First-principles data

1. rhombohedral ZnInGaO4 (indium gallium zinc oxide) (R3m), Sn dopant on a Zn site (Sn_{Zn}), ordered model, q = +2, n_def = 1×10²⁰ cm⁻³, T = 300 K, BTE-RTA without phonon-carrier scattering: HSE06 (partly with r2SCAN force constants) + T-matrix and Boltzmann transport (remark: the same calculation in r2SCAN missed its lab check on dopants that give free carriers; the defect's scattering is probably a little low; the real, disordered material conducts heat much less well) mean free path below which phonons carry 50% of the heat 190 nm